Computed values

Task: estimate the rev-vdW-DF2 result for the reaction CH3C(C)OH* → CH3C(C)O* + H* on Ir(111) (remark: this method missed its lab check).
Answer: forward activation barrier from the adsorbed reactant 0.43 eV

Q: What does r2SCAN+rVV10//rev-vdW-DF2 give for the reaction SiH4* → SiH3* + H* on Si-terminated TaSi2(10-12) (remark: the same calculation in rev-vdW-DF2 missed its lab check)?
A: The forward activation barrier from the adsorbed reactant is 0.06 eV and the transition-state energy referenced to the vapour-phase reactant is -0.85 eV.

Task: estimate the r2SCAN+rVV10//rev-vdW-DF2 result for SiH2N(CH3)2(ads) → N(CH3)2(ads) + SiH2(ads) on Mo5Si3(110) with Si termination (remark: the same calculation in rev-vdW-DF2 missed its lab check).
Answer: forward activation barrier from the adsorbed reactant 0.99 eV

Q: What does RPBE//rev-vdW-DF2 give for the reaction Cu(P(CH3)3)(Cp)* → Cu(cyclo[CCHCHCHCH])(P(CH3)3)* + H* on Al-terminated θ-CuAl2(001)?
A: The forward activation barrier from the adsorbed reactant is 0.98 eV and the transition-state energy referenced to the vapour-phase reactant is 0.52 eV.

Q: What does optB88-vdW//rev-vdW-DF2 give for the reaction CH3C(CH3)CHC(CH3)CH3* → Hdmpd* + H* on Ru(10-15) (Hdmpd: 2,4-dimethyl-1,3-pentadiene) (remark: the same calculation in rev-vdW-DF2 missed its lab check)?
A: The forward activation barrier from the adsorbed reactant is 0.26 eV.

Task: estimate the r2SCAN+rVV10//rev-vdW-DF2 result for the elementary step CCHCH(O)CCC* + * → CCCCHO* + CHC* on Mo(110) (remark: the same calculation in rev-vdW-DF2 missed its lab check).
Answer: forward activation barrier from the adsorbed reactant 0.36 eV

Q: What does optB88-vdW//rev-vdW-DF2 give for the reaction SiF3N(CH3)2* → N(CH3)2* + SiF3* on Co/Si-terminated CoSi(100) (remark: the same calculation in rev-vdW-DF2 missed its lab check; the saddle is mainly another motion than the bond's breaking)?
A: The forward activation barrier from the adsorbed reactant is 0.59 eV and the transition-state energy referenced to the vapour-phase reactant is -0.41 eV.

Q: What does rev-vdW-DF2 give for the Ru(CO)3_ads → Ru(CO)2_ads + CO_ads step on the Ru/Si-terminated surface of CsCl-type RuSi(110) (remark: this method missed its lab check)?
A: The forward activation barrier from the adsorbed reactant is 0.63 eV.

Task: estimate the optB88-vdW//rev-vdW-DF2 result for the reaction RhCl(PF3)* → RhCl* + PF3* on Rh(211) (remark: the same calculation in rev-vdW-DF2 missed its lab check).
Answer: forward activation barrier from the adsorbed reactant 0.36 eV

Task: estimate the rev-vdW-DF2 result for the F-transfer step from adsorbed OC(O)CC(O)CFO to the Cu(111) surface, OC(O)CC(O)CFO* → OC(O)CC(O)CO* + F* (remark: this method missed its lab check; a lower path, on which other bonds change too, may exist).
Answer: forward activation barrier from the adsorbed reactant 1.22 eV

Q: What does rev-vdW-DF2 give for the reaction C2H4* → 2 CH2* on Si-terminated MnP-type RhSi(011) (axes b < a < c) (remark: this method missed its lab check)?
A: The forward activation barrier from the adsorbed reactant is 1.67 eV and the transition-state energy referenced to the vapour-phase reactant is 0.63 eV.

Q: What does RPBE//rev-vdW-DF2 give for F atom transfer from adsorbed AlFI to the Al-terminated Al3Ti(110) surface, leaving AlI*?
A: The forward activation barrier from the adsorbed reactant is 0.54 eV.

Task: estimate the RPBE//rev-vdW-DF2 result for the reaction (Cp)* → cyclo[CCHCHCHCH]* + H* on Ni-terminated δ-Ni2Si(100) (axes b < a < c).
Answer: forward activation barrier from the adsorbed reactant 1.07 eV

Q: What does RPBE//rev-vdW-DF2 give for the reaction Al(C2H5)2(EtCp)* → Al(C2H5)2* + (EtCp)* on Al/Ni-terminated NiAl(110) (remark: a bond is so stretched that an adsorbate may be little more than its pieces; only an estimate, as no saddle converged; the reactant is unbound in this method, so this means little)?
A: The forward activation barrier from the adsorbed reactant is 0.50 eV.

Task: estimate the RPBE//rev-vdW-DF2 result for the reaction Al(acac)Cl* → Al(acac)* + Cl* on Al/Sc-terminated Al3Sc(111) (acac: acetylacetonate) (remark: an earlier saddle may be higher).
Answer: forward activation barrier from the adsorbed reactant 0.14 eV

Q: What does optB88-vdW//rev-vdW-DF2 give for the decomposition SiClI* → SiI* + Cl* over Si-terminated IrSi(011), indexed with b < a < c (remark: the same calculation in rev-vdW-DF2 missed its lab check)?
A: The forward activation barrier from the adsorbed reactant is 0.46 eV.

Q: What does r2SCAN+rVV10//rev-vdW-DF2 give for the loss of one N(CH3)2 ligand from Al(N(CH3)2)2(acac)* to form Al(N(CH3)2)(acac)* and N(CH3)2* on the Al/Co termination of CoAl(110) (acac: acetylacetonate) (remark: the same calculation in rev-vdW-DF2 missed its lab check; the program warned about an electronic state; the slab's lower magnetic state isn't used)?
A: The forward activation barrier from the adsorbed reactant is 1.13 eV and the transition-state energy referenced to the vapour-phase reactant is -1.86 eV.

Task: estimate the RPBE//rev-vdW-DF2 result for H atom transfer from adsorbed CHOH to the Si-terminated NbSi2(10-12) surface, leaving HCO* (remark: the surface itself rearranges).
Answer: forward activation barrier from the adsorbed reactant 0.51 eV

Task: estimate the RPBE//rev-vdW-DF2 result for H atom transfer from adsorbed CH3NCH2 to the Si-terminated NiSi2(111) surface, leaving CH2NCH2*.
Answer: forward activation barrier from the adsorbed reactant 0.89 eV and transition-state energy referenced to the vapour-phase reactant 0.30 eV

Task: estimate the optB88-vdW//rev-vdW-DF2 result for the elementary step Mo(NH2)F5* → Mo(NH2)F4* + F* on β-Mo2N(001) (Mo/N termination) (remark: the same calculation in rev-vdW-DF2 missed its lab check).
Answer: forward activation barrier from the adsorbed reactant 0.27 eV

Q: What does RPBE//rev-vdW-DF2 give for Ti(NH3)Br2* dissociation into TiBr2* and NH3* on the N/Ti-terminated TiN(100) surface?
A: The forward activation barrier from the adsorbed reactant is 0.34 eV.

Q: What does optB88-vdW//rev-vdW-DF2 give for the CoSi2(111) surface reaction SiH2N(C(CH3)(NCH(CH3)2))(CH(CH3)2) → iPr-amd + SiH2 (Si termination, all species adsorbed) (iPr-amd: N,N'-diisopropylacetamidinate) (remark: the same calculation in rev-vdW-DF2 missed its lab check)?
A: The forward activation barrier from the adsorbed reactant is 0.83 eV.

Q: What does RPBE//rev-vdW-DF2 give for the reaction SiH3Cl* → SiH3* + Cl* on Ni/Si-terminated NiSi(010) (axes b < a < c)?
A: The forward activation barrier from the adsorbed reactant is 0.36 eV and the transition-state energy referenced to the vapour-phase reactant is 0.14 eV.

Q: What does rev-vdW-DF2 give for the reaction SiH2Cl* → SiHCl* + H* on Si-terminated ZrSi2(021) (axes c < a < b) (remark: this method missed its lab check)?
A: The forward activation barrier from the adsorbed reactant is 0.45 eV.

Task: estimate the RPBE//rev-vdW-DF2 result for the reaction Ru(C2H4)F4* → RuF4* + C2H4* on Al-terminated RuAl(100) (remark: only an estimate, as no saddle converged).
Answer: forward activation barrier from the adsorbed reactant 0.79 eV

Task: estimate the r2SCAN+rVV10//rev-vdW-DF2 result for the O-transfer step from adsorbed COOH to the Co(0001) surface, COOH* → COH* + O* (remark: the same calculation in rev-vdW-DF2 missed its lab check).
Answer: forward activation barrier from the adsorbed reactant 0.91 eV

Task: estimate the rev-vdW-DF2 result for the surface reaction TiCl3(ads) → TiCl2(ads) + Cl(ads) on C49-TiSi2(021) with Si termination (lattice parameters a < c < b) (remark: this method missed its lab check; the surface itself rearranges).
Answer: forward activation barrier from the adsorbed reactant 0.45 eV

Q: What does optB88-vdW//rev-vdW-DF2 give for the reaction HfI3* → HfI2* + I* on Si-terminated HfSi(210) (axes b < c < a) (remark: the same calculation in rev-vdW-DF2 missed its lab check; the top lies below the separated reactants or products)?
A: The forward activation barrier from the adsorbed reactant is 0.50 eV.

Q: What does optB88-vdW//rev-vdW-DF2 give for the reaction Ti(N(CH3)2)3(Cp)* → Ti(N(CH3)2)3* + (Cp)* on Si-terminated TiSi(210) (axes b < c < a) (remark: the same calculation in rev-vdW-DF2 missed its lab check)?
A: The forward activation barrier from the adsorbed reactant is 0.66 eV and the transition-state energy referenced to the vapour-phase reactant is -0.68 eV.

Q: What does RPBE//rev-vdW-DF2 give for the decomposition of chemisorbed or physisorbed Rh(C2H5)F3 to surface-bound Rh(C2H5)F2 and F on Al/Rh-terminated RhAl(110)?
A: The forward activation barrier from the adsorbed reactant is 0.21 eV.

Q: What does RPBE//rev-vdW-DF2 give for the reaction cyclo[CH(SiCl3)CHCHCHCH]* → cyclo[CH(SiCl2)CHCHCHCH]* + Cl* on Si-terminated tetragonal MoSi2(112)?
A: The forward activation barrier from the adsorbed reactant is 1.53 eV and the transition-state energy referenced to the vapour-phase reactant is 0.94 eV.

Task: estimate the rev-vdW-DF2 result for the reaction cyclo[C(CH3)(SiH2)CHCHCHCH]* → (MeCp)* + SiH2* on Si-terminated PtSi(011) (axes b < a < c) (remark: this method missed its lab check).
Answer: forward activation barrier from the adsorbed reactant 1.06 eV